Calculations on Pd₂PtS in Cmcm with r2SCAN meta-GGA yield a bulk modulus of 143 GPa.
Calculations on Y₂C₂Te in Pnma with r2SCAN+rVV10 yield a formation energy of -1.0 eV/atom.
Calculations on Cs2InRhTe2Se2 in R-3m with r2SCAN+rVV10 yield a net magnetic moment of 0.0 μB/atom.
With r2SCAN meta-GGA, we obtain for SrLa₃Mn₂Ta₂O₁₂ in P1 a shear modulus of 61 GPa and a Young's modulus of 163 GPa.
Calculations on K3LiMgNiAs2S2 in P2221 with HSE06 hybrid DFT yield a theoretical least direct gap of 1.45 eV and a theoretical band gap with spin-orbit coupling of 1.45 eV.
With HSE06 hybrid DFT, we obtain for Cu2SiS3 in C2 a volume of 18 Å³/atom.
Calculations on a dilute Cu impurity in W₄CoNiB₄ in Pmmm with r2SCAN meta-GGA yield a heat of solution of Cu of 0.49 eV, a heat of solution of Cu at saturation of 0.49 eV, a change of volume by one atom of Cu of 1.4 Å³ and an excess of the heat at saturation over that from the element of 0.00 eV.
Calculations on KHf₂N₃ in I4/mmm with r2SCAN, harmonic yield a lowest optical phonon at Γ (negative if imaginary) by r2SCAN of 147 cm⁻¹, a highest phonon at Γ without the LO shift by r2SCAN of 816 cm⁻¹, a lowest phonon among the waves that double the cell (negative if imaginary) by r2SCAN of 64 cm⁻¹, a most imaginary phonon (negative, or 0 if there is none) by r2SCAN of 0 cm⁻¹, a top of the phonon spectrum by r2SCAN of 957 cm⁻¹ and a mean phonon frequency by r2SCAN of 329 cm⁻¹.
Calculations on Co₃Ni₂Al₅ in R3̄m with r2SCAN meta-GGA yield a theoretical band gap of 0.0 eV.
Calculations on W₃C₂O₂ in R3̄m with r2SCAN meta-GGA yield a net magnetic moment of 0.0 μB/atom.
With r2SCAN+rVV10, we obtain for LiMgCdAlS₄ in Pc a volume of 22 Å³/atom.
With r2SCAN+rVV10, we obtain for a neutral vacant tungsten site (Va_W) in W₃SeF₁₆ in P1̄ (W-rich) a formation energy of 4.7 eV.
Calculations on Ba₅Au₆ in Cmmm with r2SCAN meta-GGA yield a density of 8.67 g/cm³, an energy above competing phases of 3 meV/atom, a cohesive energy of 3.59 eV/atom and a states at Fermi level of 0.60 per eV per atom.
Calculations on a (0001) slab of LuAg₃O₆ in P3₁21 (slab: large) with the study of adsorption in HSE06+D4 (starting from r2SCAN's structures) yield an adsorption energy of OH by HSE06+D4 of 1.87 eV.
With r2SCAN meta-GGA, we obtain for RbBa₂PBr₂ in P6₃/mmc a formation energy of -1.9 eV/atom.
With a search for hops corrected in HSE06 (with a learned potential, which alone relaxed some or all structures), we obtain for Li₂O in Fm3̄m (ion: Li, by: vacancy, directions: 3) a migration barrier for Li by vacancies in all three directions, by HSE06 of 0.27 eV.
Calculations on 3R-AgAlO₂ with HSE06 hybrid DFT yield a theoretical least direct gap of 4.16 eV.
With GGA-PBEsol, we obtain for a (211) slab of Ca₃AuN in Pm3̄m a surface energy of 0.8 J/m2.
With r2SCAN meta-GGA, we obtain for Sc₂Sn₃Br₁₂ in P2₁/m a theoretical least direct gap of 2.62 eV and a theoretical band gap with spin-orbit coupling of 2.59 eV.
With HSE06 hybrid DFT, we obtain for InAlF4 in P4/mbm a theoretical band gap of 3.8 eV.
Calculations on the (11-20) surface of Cs2PtGe3 in P-62m with r2SCAN+rVV10 (remark: perhaps lowered by a distortion) yield a surface energy of 0.4 J/m2.
With r2SCAN meta-GGA, we obtain for Lu₂Hf₂O₇ in C2/m a shear modulus of 29 GPa and a Young's modulus of 82 GPa.
With r2SCANh, we obtain for CuCdAlS3 in Cm a theoretical band gap of 1.8 eV.
Calculations on LiCu₂PS₄ in Pmn2₁ with r2SCAN meta-GGA yield a formation energy of -0.5 eV/atom.
With HSE06 hybrid DFT, we obtain for AcWN₃ in P4₁ a formation energy of -1.0 eV/atom.
With the study of a defect (r2SCAN, against HSE06's band edges), we obtain for hydrogen in an interstitial position (Hᵢ) in LaCu₃Se₃ in Pnma a defect's formation energy in mid-gap, under the growth that favours it of 1.56 eV.
Calculations on Cu₃TaS₄ in I4̄2m with HSE06 hybrid DFT yield a net magnetic moment of 0.0 μB/atom.
Calculations on NaCuAl₂Te₄ in I4̄ with HSE06 hybrid DFT yield a theoretical least direct gap of 2.28 eV.
With HSEsol, we obtain for GdGe26Si26Bi in R3m (remark: the magnetic order is undecided) a largest atomic moment of 7.01 μB and a magnetisation of 0.07 T.
With r2SCAN meta-GGA, we obtain for Ta₃GaC₂ in P6₃/mmc a density of 13.45 g/cm³, an energy above competing phases of -7 meV/atom, a cohesive energy of 7.59 eV/atom and a states at Fermi level of 0.08 per eV per atom.
With r2SCAN meta-GGA, we obtain for CrTi₂O₆ in Pmma (remark: the magnetic order is undecided) a net magnetic moment of 0.2 μB/atom.
Calculations on CsLuHf₂O₆ in P3̄1m with r2SCAN meta-GGA yield a mean surface energy of the equilibrium shape of 0.46 J/m², a share of the equilibrium shape on its main form of face of 54 %, a flatness of the equilibrium shape of 3.3, an elongation of the equilibrium shape of 1, a sphericity of the equilibrium shape of 0.71 and a formation energy of a 5 nm particle of -3.313 eV per atom.